First-principles data

orthorhombic CaBa5Si2O2 (No. 44) by DFT-r2SCAN => mean distance from Ba to its 2 nearest neighbours 2.727 Å
monoclinic ZnSrBaAsSb (No. 6) by DFT-HSE06 => mean distance from Ba to its 2 nearest neighbours 3.196 Å, mean distance from Sr to its 2 nearest neighbours 3.062 Å